DFT results

CaClSTl (R3m), two-dimensional structure, 2 layers thick
functional: HSE
conduction-band effective mass: 0.89 m_0

AlAsCaO (P63mc)
functional: DFT-LDA
conduction-band effective mass: 0.31 m_0

Cl6GeMnTl2 (R-3)
functional: BEEF-vdW
remark: not the ground state
conduction-band effective mass: 1.00 m_0

RbCl2 (P-1)
functional: GGA-PBEsol
remark: doubtful
conduction-band effective mass: 1.32 m_0

FrI2K (R-3m)
functional: HSE
conduction-band effective mass: 0.33 m_0

ZnHg2In3P3S3 (Cm)
functional: WC
conduction-band effective mass: 0.06 m_0

Al4GaInP6 (P1)
functional: GGA-PBEsol
remark: doubtful
conduction-band effective mass: 0.33 m_0

AsAu3Ba6Sb2 (Immm)
functional: optB88-vdW
remark: doubtful
conduction-band effective mass: 0.14 m_0

Ag6AsO8P (R3)
functional: r²SCAN
conduction-band effective mass: 0.53 m_0

CI2Y2 (P-3m1), two-dimensional structure, 1L nanosheet
functional: rVV10
conduction-band effective mass: 0.33 m_0

AsPSTe2 (C2/m)
functional: r2SCAN+D3(BJ)
conduction-band effective mass: 0.13 m_0

ordered HfS1.5Se0.5 (Pm), two-dimensional structure, 1L nanosheet
functional: GAM
conduction-band effective mass: 0.44 m_0

Ga2TeSe4 (C2/m)
functional: HSE06+D3(BJ)
remark: doubtful
conduction-band effective mass: 0.39 m_0

Cs2Rb2HgBi2 (R-3m)
functional: DFT-LDA
remark: doubtful: the gap is so narrow that the bands may be inverted
conduction-band effective mass: 0.22 m_0

Cd3Mg3SSeTe4 (Cm)
functional: r²SCAN
conduction-band effective mass: 0.16 m_0

MgZn4Cd3S2Se2Te4 (P1)
functional: GGA-PBEsol
conduction-band effective mass: 0.10 m_0

LiCrBr4 (P2/m), sheet, 1 layer
functional: HISS
conduction-band effective mass: 1.00 m_0

BrOSc (Pmmn), two-dimensional structure, 2 layers thick
functional: r2SCAN+D3(BJ)-ATM
conduction-band effective mass: 1.10 m_0

BaBiO6ScSr (R3)
functional: GGA-PBEsol
conduction-band effective mass: 0.60 m_0

ordered Hf0.75Zr0.25S0.5Se1.5 (Pm), two-dimensional structure, 1L nanosheet
functional: TPSS
remark: doubtful
conduction-band effective mass: 0.38 m_0

LuO8ScV2 (I-4)
functional: vdW-DF
remark: doubtful
conduction-band effective mass: 2.16 m_0

ordered Cs0.5Li0.5I (P4/nmm)
functional: rev-vdW-DF2
conduction-band effective mass: 0.30 m_0

ordered Sr2Si0.25Ge0.75O4 (P1)
functional: GGA-PBEsol
conduction-band effective mass: 0.41 m_0

BeSb2Si (I-42d)
functional: DFT-LDA
conduction-band effective mass: 0.30 m_0